{"formula": "InGaZnO4 (amorphous, low density, 5.53 g/cm³)", "case": "O atom (bonded to 1 In, 1 Ga and 2 Zn; 3.21 Å from the defect) at an O vacancy holding one H (charge +1; as H on metal; the missing O was bonded to 3 Ga and 1 Zn; nearest metals Ga at 2.1 Å, Zn at 2.2 Å, Ga at 2.4 Å, Ga at 2.5 Å and Ga at 3.1 Å)", "xc": "DFT-r2SCAN", "remark": "such values missed their lab check; a learned potential made the glass; the structure isn't a minimum in HSE06", "C_Q (e²qQ/h) of ¹⁷O [MHz]": 2.03, "ηQ": 0.34}